| compound | space group | case | method | refractive index n at 589 nm (below the direct band gap) | birefringence at 589 nm (if below the direct band gap) |
|---|---|---|---|---|---|
| magnesium nickel oxide (Mg₃NiO₄) | Pm3̄m, cubic | gap: HSE06, wavelength: 589, thickness: 500 | r2SCAN+U with independent particles and HSE06's gap, at 589 nm | 1.85 | 0.000 |
| barium scandium oxide (Ba₃Sc₄O₉) | R3̄, rhombohedral | gap: HSE06, wavelength: 589, thickness: 500 | r2SCAN with independent particles and HSE06's gap, at 589 nm | 2.04 | 0.062 |
| rock-salt SrO | - | gap: HSE06, wavelength: 589, thickness: 500 | r2SCAN with independent particles and HSE06's gap, at 589 nm | 1.86 | 0.000 |
| CrMo₇Br₁₆Cl₈ | Cm, monoclinic | gap: HSE06, wavelength: 589, thickness: 500 | r2SCAN+U+rVV10 with independent particles and HSE06's gap, at 589 nm | 2.21 | 0.246 |
| Sr3Ga2N4 | Pnna | gap: HSE06, wavelength: 589, thickness: 500 | r2SCAN with independent particles and HSE06's gap, at 589 nm | 2.41 | 0.081 |
| MnTiO₃-I | - | gap: HSE06, wavelength: 589, thickness: 500 | r2SCAN+U with independent particles and HSE06's gap, at 589 nm | 2.35 | 0.125 |
| lutetium molybdenum oxide (Lu₂MoO₆) | C2/c, monoclinic | gap: HSE06, wavelength: 589, thickness: 500 | r2SCAN with independent particles and HSE06's gap, at 589 nm | 2.24 | 0.127 |
| Li3TlNb8O22 | P1 | gap: own, wavelength: 589, thickness: 500 | r2SCAN with independent particles and r2SCANh's gap, at 589 nm | 2.39 | 0.105 |
| BaSiN₂ | Cmce, orthorhombic | gap: HSE06, wavelength: 589, thickness: 500 | r2SCAN with independent particles and HSE06's gap, at 589 nm | 2.22 | 0.028 |
| Cu2NiSiO5 | C2/m | gap: HSE06, wavelength: 589, thickness: 500 | r2SCAN+U with independent particles and HSE06's gap, at 589 nm | 1.96 | 0.065 |
| LaNiB3O7 | Cmme | gap: HSE06, wavelength: 589, thickness: 500 | r2SCAN+U with independent particles and HSE06's gap, at 589 nm | 1.87 | 0.027 |
| barium yttrium copper sulfide (BaYCuS₃) | Cmcm, orthorhombic | gap: HSE06, wavelength: 589, thickness: 500 | r2SCAN with independent particles and HSE06's gap, at 589 nm | 2.54 | 0.084 |
| alacranite (As8S9) | P2/c | gap: G0W0, wavelength: 589, thickness: 500 | r2SCAN+rVV10 with independent particles and G0W0's gap, at 589 nm | 2.71 | 0.099 |
| Sr₃(BO₃)P | P6₃/mmc, hexagonal | gap: HSE06, wavelength: 589, thickness: 500 | r2SCAN with independent particles and HSE06's gap, at 589 nm | 2.24 | 0.111 |